Comparing methods with experiment: density

NaMnO2 (Pmmn)
- measured: 4.2 g/cm³ (β)
- calculated, r2SCAN+U+rVV10: 4.29 g/cm³
- calculated, DFT-r2SCAN: 4.27 g/cm³
- calculated, PBE+U: 4.02 g/cm³
- calculated, DFT-HSE06: 4.23 g/cm³
- calculated, DFT-PBE: 4.09 g/cm³

Li2BaSiSe4 (I-42m)
- measured: 4.16 g/cm³ (tetragonal, calculated from X-ray cell)
- calculated, DFT-HSE06: 4.093 g/cm³
- calculated, HSEsol: 4.22 g/cm³
- calculated, r2SCAN+rVV10: 4.14 g/cm³
- calculated, DFT-r2SCAN: 4.06 g/cm³

Ca2P2O7·2H2O (P-1)
- measured: 2.51 g/cm³ (triclinic)
- measured: 2.55 g/cm³ (single crystal)
- calculated, DFT-r2SCAN: 2.58 g/cm³
- calculated, r2SCAN+rVV10: 2.63 g/cm³

VAl10 (Fd-3m)
- measured: 2.79 g/cm³ (pycnometric)
- calculated, DFT-r2SCAN: 2.89 g/cm³